Simulation summary

We ran SOGGA on PtAu5 (P-62m) (-1% uniaxial strain along [1-100]) and found that its theoretical energy band gap is 0.00 eV.
We ran HSE06 on ZnSiP2 (Pna2_1) (+0.75% uniaxial strain along [100]) and found that its theoretical energy band gap is 2.30 eV. As measured, unstrained ZnSiP2 (chalcopyrite, I-42d) has a band gap of 2.07 eV (pseudodirect).